{"compound": "Cs2Cd3I8", "space_group": "Cm", "method": "r2SCAN+rVV10", "calculated bandgap [eV]": 2.97}
{"compound": "ordered SnTe0.2Se0.8", "space_group": "C2/m", "method": "r2SCAN+rVV10", "Vzz at the Te nucleus [×10²¹ V/m²]": -4.81, "electric field gradient asymmetry η at the tellurium nucleus": 0.74}
{"compound": "ScGaTeO6", "space_group": "P-31c", "method": "r2SCAN", "avg. Bader vol. (Sc) [Å³]": 8.7, "avg. Bader vol. (Ga) [Å³]": 6.8, "avg. Bader vol. (Te) [Å³]": 8.3, "avg. Bader vol. (O) [Å³]": 12.8}
{"compound": "ordered TeIBr", "space_group": "P1", "method": "HSE06", "calculated minimum vertical gap between the valence and conduction bands [eV]": 1.85, "calculated band gap including spin-orbit coupling [eV]": 1.55, "calculated direct band gap with SOC [eV]": 1.71}
{"compound": "K2LiVAs2", "space_group": "Ibam", "method": "r2SCAN", "magnetic Curie temperature [K]": 239, "magnetic transition temperature from mean-field theory (MFT) [K]": 1380, "Weiss temperature θW [K]": 1380, "bandwidth of spin-wave excitations [meV]": 843}
{"compound": "Ni4PdCu3", "space_group": "P2/c", "method": "r2SCAN", "avg. Bader vol. (Ni) [Å³]": 11.0, "avg. Bader vol. (Pd) [Å³]": 14.9, "avg. Bader vol. (Cu) [Å³]": 11.0}
{"compound": "KUS3", "space_group": "Pm-3m", "method": "r2SCAN+rVV10", "VB1–VB2 splitting in the spin channel of the VBM [eV]": 0.00}
{"compound": "Ba2MgAu", "space_group": "P4/mmm", "method": "r2SCAN", "⟨ε2^inter⟩ (800–2500 nm)": 17}
{"compound": "SbNS2F6", "space_group": "C2/m", "method": "r2SCAN+rVV10", "energy above the ground-state hull [meV per atom]": 68, "atomisation energy per atom [eV/atom]": 3.57, "mass per unit volume [g/cm3]": 3.25, "formation energy with SOC [eV/atom]": -1.656}
{"compound": "Pd13Pt3", "space_group": "Amm2", "method": "r2SCAN", "calculated band gap including spin-orbit coupling [eV]": 0.00}
{"compound": "BaSr4Al5Sn", "space_group": "P-6m2", "method": "r2SCAN", "ΔEf [eV/atom]": -0.40}
{"compound": "NiNb4C2S4", "space_group": "P2/m", "method": "r2SCAN", "max. atomic-sphere spin moment ms [μ_B]": 1.13}